First-principles data

| crystal | symmetry | system | functional | remark | result |
|---|---|---|---|---|---|
| MgO | Fm-3m | platinum atom occupying a magnesium lattice site (Pt_Mg), total spin moment of 2 μB in the 0 charge state and 1 μB in the -1 charge state | DFT-HSE06 | such values missed their lab check | spectral width of the emission at T = 0 K (h⁺ capture, initial q = -1) 0.69 eV |
| beta-N4Si3 | - | hydrogen–silicon defect pair (H_i–Si_N), on N bonded to 3 Si at 1.74 Å on average, magnetization 1 μB per cell at charge +1 and 0 μB per cell at charge 0 | DD-r2SCAN | one charge is never the lowest (negative U); such values missed their lab check | emission linewidth at 0 K for electron capture by the +1 charge state 0.61 eV |
| ordered Hf0.5Zr0.5O2 | Pc | hydrogen–fluorine defect pair (H_i–F_O), at an O site coordinated by 1 Hf and 2 Zr (mean distance 2.11 Å), magnetic moment 1 μB in charge state +1 and 0 μB in charge state 0, metastable configuration in charge state 0 | DFT-r2SCAN | one charge is never the lowest (negative U); the host also self-traps holes; such values missed their lab check | spectral width of the emission at T = 0 K (h⁺ capture, initial q = 0) 0.47 eV |
| alpha-quartz O2Si | - | boron at an interstitial site (B_i), overall spin moment 0 μB when the defect charge is -1, 1 μB when it is -2, metastable arrangement when it is -2 | DD-r2SCAN | such values missed their lab check | spectral width of the emission at T = 0 K (h⁺ capture, initial q = -2) 0.61 eV |
| m-HfO2 | - | hydrogen–tantalum defect pair (H_i–Ta_Hf), overall spin moment 1 μB when the defect charge is -1, 2 μB when it is -2, metastable arrangement when it is -1 | DFT-HSE06 | the pair isn't bound at some charges; the host also self-traps holes; such values missed their lab check | spectral width of the emission at T = 0 K (h⁺ capture, initial q = -2) 0.51 eV |
| hexagonal GaN | - | vacancy–calcium defect pair (V_Ga–Ca_Ga), overall spin moment 1 μB when the defect charge is -1, 2 μB when it is -2, metastable arrangement when it is -2 | HISS | one charge is never the lowest (negative U); the pair isn't bound at some charges; such values missed their lab check | spectral width of the emission at T = 0 K (h⁺ capture, initial q = -2) 0.45 eV |
| c-In2O3 | - | vacancy–gallium defect pair (V_In–Ga_In), first In site 6-coordinate by O, mean 2.19 Å, second In site 6-coordinate by O, mean 2.19 Å, spin-only moments 3 μB (charge +2) and 2 μB (charge +1) | DD-r2SCAN | the same atoms are lower as another defect; such values missed their lab check | emission linewidth at 0 K for electron capture by the +2 charge state 0.49 eV |
| 4H-CSi | - | magnesium–germanium defect pair (Mg_Si–Ge_Si), first defect on the hexagonal (h) and second on the cubic (k) Si site, net magnetic moment 3 μB when the charge is +1 and 2 μB when it is 0 | DD-r2SCAN | the pair isn't bound at some charges; such values missed their lab check | emission linewidth at 0 K for electron capture by the +1 charge state 0.36 eV |
| cubic BAs | F-43m | Ti on B's site, net spin 1 μB at charge 0 and 2 μB at charge -1 | DFT-HSE06 | such values missed their lab check | emission linewidth at 0 K for electron capture by the 0 charge state 0.07 eV; spectral width of the emission at T = 0 K (h⁺ capture, initial q = -1) 0.07 eV |
| wurtzite AlN | P63mc | Fe on Al's site, net spin 4 μB at charge +1 and 5 μB at charge 0 | HISS | such values missed their lab check | emission linewidth at 0 K for electron capture by the +1 charge state 0.55 eV |
| Si2N2O | Cmc21 | Cr on Si's site, net spin 1 μB at charge +1 and 2 μB at charge 0 | DD-r2SCAN | such values missed their lab check | emission linewidth at 0 K for electron capture by the +1 charge state 0.65 eV |
| zinc-blende AsGa | F-43m | vacancy–tellurium defect pair (V_Ga–Te_As), total spin moment of 2 μB in the 0 charge state and 1 μB in the -1 charge state | HISS | such values missed their lab check | emission linewidth at 0 K for electron capture by the 0 charge state 0.18 eV; spectral width of the emission at T = 0 K (h⁺ capture, initial q = -1) 0.10 eV |
| monoclinic O2Zr | P21/c | native zirconium interstitial (Zr_i), total spin moment of 0 μB in the +4 charge state and 1 μB in the +3 charge state | DFT-HSE06 | an unsure charge correction; the host also self-traps holes; such values missed their lab check | spectral width of the emission at T = 0 K (h⁺ capture, initial q = +3) 0.52 eV |
| α-BeO | - | boron atom occupying a beryllium lattice site (B_Be), overall spin moment 1 μB when the defect charge is -2, 0 μB when it is -3, metastable arrangement when it is -3 | HISS | it has rearranged away from the named sites; one charge is never the lowest (negative U); such values missed their lab check | spectral width of the emission at T = 0 K (h⁺ capture, initial q = -3) 0.88 eV |
| cubic InP | F-43m | tantalum atom occupying an indium lattice site (Ta_In), total spin moment of 1 μB in the +1 charge state and 2 μB in the 0 charge state | HISS | such values missed their lab check | emission linewidth at 0 K for electron capture by the +1 charge state 0.14 eV; spectral width of the emission at T = 0 K (h⁺ capture, initial q = 0) 0.14 eV |
| bixbyite O3Y2 | - | Mn-for-Y substitution, Y sublattice position coordinated by 6 O atoms, mean separation 2.28 Å, total spin magnetization 4 μB (charge state 0), 5 μB (charge state -1) | HISS | such values missed their lab check | emission linewidth at 0 K for electron capture by the 0 charge state 0.73 eV |
| GaInO4Zn | P2/m | nitrogen–lithium defect pair (N_O–Li_Zn), cation-ordered cell, O site with 2 Ga + 2 Zn neighbours and average bond length 2.03 Å, M = 1 μB at charge -1, M = 0 μB at charge -2 | DFT-HSE06 | the pair isn't bound at some charges; such values missed their lab check | spectral width of the emission at T = 0 K (h⁺ capture, initial q = -2) 0.46 eV |
| theta-Al2O3 | C2/m | Hf on Al's site, on the Al site with 6 O neighbours at a mean 1.93 Å, net spin 0 μB at charge +1 and 1 μB at charge 0 | HISS | such values missed their lab check | spectral width of the emission at T = 0 K (h⁺ capture, initial q = 0) 0.71 eV |
| CuAu-I ordered In0.5Ga0.5As | - | titanium atom occupying a gallium lattice site (Ti_Ga), total spin moment of 0 μB in the +1 charge state and 1 μB in the 0 charge state | DFT-HSE06 | such values missed their lab check | emission linewidth at 0 K for electron capture by the +1 charge state 0.14 eV |
| hexagonal La2O3 | P-3m1 | Ti on La's site, net spin 0 μB at charge +1 and 1 μB at charge 0 | HISS | the host also self-traps holes; such values missed their lab check | spectral width of the emission at T = 0 K (h⁺ capture, initial q = 0) 0.60 eV |
| zinc-blende GaP | F-43m | osmium atom occupying a gallium lattice site (Os_Ga), total spin moment of 0 μB in the +1 charge state and 1 μB in the 0 charge state | HISS | such values missed their lab check | emission linewidth at 0 K for electron capture by the +1 charge state 0.16 eV; spectral width of the emission at T = 0 K (h⁺ capture, initial q = 0) 0.16 eV |
| h-BN | - | carbon atom occupying a boron lattice site (C_B), total spin moment of 1 μB in the 0 charge state and 0 μB in the -1 charge state | DFT-r2SCAN | such values missed their lab check | spectral width of the emission at T = 0 K (h⁺ capture, initial q = -1) 0.63 eV |
| diamond cubic Si | Fd-3m | S on Si's site next to interstitial F, net spin 0 μB at charge +1 and 1 μB at charge 0 | DD-r2SCAN | it has rearranged away from the named sites; such values missed their lab check | emission linewidth at 0 K for electron capture by the +1 charge state 0.05 eV; spectral width of the emission at T = 0 K (h⁺ capture, initial q = 0) 0.06 eV |